| crystal | space group | expt. | theory | result |
|---|---|---|---|---|
| Mn2Co3Al | P63/mmc | - | r2SCAN | mass density 6.82 g/cm3; decomposition energy ΔEd (compound minus competing phases) 95 meV per atom; cohesion energy 4.25 eV/atom; electronic density of states at the Fermi level N(EF) 0.40 per eV per atom |
| triclinic YGe3N3 | P1 | - | r2SCAN | mass density 5.35 g/cm3; decomposition energy ΔEd (compound minus competing phases) 110 meV per atom; cohesion energy 4.84 eV/atom; electronic density of states at the Fermi level N(EF) 0.05 per eV per atom |
| hexagonal WSi | P-6m2 | - | r2SCAN | mass density 11.86 g/cm3; decomposition energy ΔEd (compound minus competing phases) 196 meV per atom; cohesion energy 6.36 eV/atom; electronic density of states at the Fermi level N(EF) 0.30 per eV per atom |
| zinc silicate-III | - | Zn2SiO4 (willemite, R-3): density = 4 g/cm³ (specific gravity of mineral) | r2SCAN | mass density 4.27 g/cm3; decomposition energy ΔEd (compound minus competing phases) 14 meV per atom; cohesion energy 4.96 eV/atom |
| Zn2C | Pn-3m | - | r2SCAN+rVV10 | mass density 5.43 g/cm3; cohesion energy 3.12 eV/atom |
| MgB12H9 | C2 | - | r2SCAN | mass density 1.04 g/cm3; cohesion energy 4.66 eV/atom |
| trigonal ScCr2As2 | P-3m1 | - | r2SCAN+rVV10 | mass density 5.74 g/cm3; decomposition energy ΔEd (compound minus competing phases) 62 meV per atom; cohesion energy 4.31 eV/atom; electronic density of states at the Fermi level N(EF) 0.20 per eV per atom |
| GSO (gadolinium oxyorthosilicate) | - | density = 6.71 g/cm³ (Ce-activated scintillator) | r2SCAN | mass density 6.77 g/cm3; decomposition energy ΔEd (compound minus competing phases) -39 meV per atom; cohesion energy 6.93 eV/atom |
| orthorhombic ZrNbSi2 | Pbam | - | r2SCAN | mass density 5.77 g/cm3; decomposition energy ΔEd (compound minus competing phases) 214 meV per atom; cohesion energy 6.02 eV/atom; electronic density of states at the Fermi level N(EF) 0.36 per eV per atom |
| triclinic Cu3Si3B2 | P1 | - | r2SCAN | mass density 4.59 g/cm3; decomposition energy ΔEd (compound minus competing phases) 118 meV per atom; cohesion energy 4.69 eV/atom; electronic density of states at the Fermi level N(EF) 0.16 per eV per atom |
| monoclinic SnMoN2 | P2/m | - | r2SCAN+rVV10 | mass density 7.34 g/cm3; decomposition energy ΔEd (compound minus competing phases) 49 meV per atom; cohesion energy 5.09 eV/atom; electronic density of states at the Fermi level N(EF) 0.13 per eV per atom |
| monoclinic NiZr2O5 | P21/c | - | r2SCAN+U | mass density 5.99 g/cm3; decomposition energy ΔEd (compound minus competing phases) 59 meV per atom |
| monoclinic Pd2SnRuTe6 | P2/m | - | r2SCAN+rVV10 | mass density 8.13 g/cm3; decomposition energy ΔEd (compound minus competing phases) 40 meV per atom; cohesion energy 3.75 eV/atom; electronic density of states at the Fermi level N(EF) 0.29 per eV per atom |
| monoclinic BaTi2Se5 | P21/m | - | r2SCAN | mass density 5.11 g/cm3; decomposition energy ΔEd (compound minus competing phases) 17 meV per atom; cohesion energy 4.58 eV/atom; electronic density of states at the Fermi level N(EF) 0.21 per eV per atom |
| orthorhombic ZrRu2O5 | Pmn21 | - | r2SCAN | mass density 6.71 g/cm3; decomposition energy ΔEd (compound minus competing phases) 98 meV per atom; cohesion energy 6.04 eV/atom; electronic density of states at the Fermi level N(EF) 0.29 per eV per atom |
| monoclinic AgVF5 | C2/c | - | r2SCAN+U | mass density 4.11 g/cm3; decomposition energy ΔEd (compound minus competing phases) -2 meV per atom |